Calculated properties

Formula	System	Theory	Remark	Quadrupole coupling C_Q of ⁷¹Ga [MHz]
amorphous Ga-Zn oxide (Ga:Zn = 5:1)	Ga atom (bonded to 5 O at 1.83 to 1.98 Å), defect-free, quenched sample 4	HSE06 on r²SCAN geometries	such values missed their lab check; a learned potential made the glass	-7.0